bare Cu(100) slab, reaction RuO4 → RuO3* + O*, 1.01 nm² surface unit cell, gas-phase pressure of 10 Pa
functional: transition-state theory on r²SCAN+rVV10
remark: this method missed its lab check on sticking probabilities; a higher saddle may lie on the way; the path was followed in a higher electronic state
log10 of net reaction events per site per second at 150 °C, disregarding competing reactions: 4.3
log10 of net reaction events per site per second at 250 °C, disregarding competing reactions: 4.2
log10 of net reaction events per site per second at 350 °C, disregarding competing reactions: 4.1
log10 of net reaction events per site per second at 450 °C, disregarding competing reactions: 3.8

amorphous Si3N4 with 4.3 NH2 and 4.3 NH per nm², reaction N-H* + Al(iBu)3 → N-Al(iBu)2* + isobutane (Al(iBu)3 = triisobutylaluminium), 2.33 nm² cell, gas at 10 Pa
functional: transition-state theory on ωB97M-V//r²SCAN+rVV10
remark: r2SCAN+rVV10 missed its lab check on sticking probabilities; a lower path may exist; its edge-sharing tetrahedra may be unusually reactive; one patch of a glass that a learned potential made; the slab has a lower form
log10 of net reaction events per site per second at 150 °C, disregarding competing reactions: -3.9
log10 of net reaction events per site per second at 250 °C, disregarding competing reactions: -1.1
log10 of net reaction events per site per second at 350 °C, disregarding competing reactions: 0.6
log10 of net reaction events per site per second at 450 °C, disregarding competing reactions: 0.2

bare cubic TaN(100), distorted, reaction Hf(OiPr)4 → C12H27HfO4* + H* (by C-H scission, with the H going to the surface's N; Hf(OiPr)4 = tetraisopropoxohafnium), 1.54 nm² cell
functional: r²SCAN+rVV10
remark: not checked against measurements; a structure isn't fully relaxed; the ideal slab's distortion is peculiar to this cell
ΔEr for forming the adsorbed products from the non-interacting reactants: -4.01 eV

TiN(111) with a full monolayer of O at the next-layer N lattice sites and 1/3 ML H bonded to O, reaction O-H* + HfCl4 → O-HfCl3* + HCl at a full inhibitor layer of 3-hexyne (bound by hexyne + H* → C6H11*; 3.1 per nm²), 1.62 nm² surface unit cell, gas-phase pressure of 10 Pa
functional: transition-state theory on rev-vdW-DF2//r²SCAN+rVV10
remark: not checked against measurements; from a constrained structure, not a true saddle; the true top may be higher; with estimated vibrations
activation energy of the reaction from the adsorbed state, from the local Arrhenius slope at 250 °C: 1.64 eV
decadic logarithm of the rate coefficient in s⁻¹ for reaction out of the adsorbed state at 250 °C: -4.9
log10 of the reactive uptake coefficient at 250 °C: -18.8